{"compound": "InGaZnO4 with an amorphous structure", "system": "In atom (bonded to 5 O; 3.28 Å from the defect) at interstitial H (charge -1; as a hydroxyl; nearest metals Ga at 2.5 Å, In at 2.6 Å, Zn at 2.8 Å, Zn at 2.9 Å and In at 3.1 Å)", "method": "r2SCAN", "remark": "not checked against measurements; a learned potential made the glass; it may ionize in a larger cell; metals trap two of the electrons, and in HSE06 such forms are almost never as stable as charge +1; without the cell's charged background, about 0.2 eV higher per unit of positive charge; with the core hole its sign may differ", "initial-state In 1s binding-energy shift (relative to its element's mean in the defect-free film) [eV]": -0.15, "initial-state In 1s binding-energy shift (relative to the same atom without the defect) [eV]": 0.18}